Calculated properties

When a Pd interstitial defect (Pd_i) in 2H-MoTe2 in P63/mmc, hexagonal is calculated with HSE06 (remark: this charge state isn't settled), the Pd–Te nearest-neighbour bond length for charge +1 is 2.52 Å.